1. H at the asymmetric Σ75 52.2° GB with planes (3 -4 0)/(2 -11 10) in face-centred cubic Cu, lowest arrangement found, 2.09 solute atoms per nm²: PBEsol (remark: not checked against measurements; the solute changed the boundary's structure; may depend on the cell's size) average segregation energy per solute atom (reference: most stable site in bulk Cu, negative if bound) -0.31 eV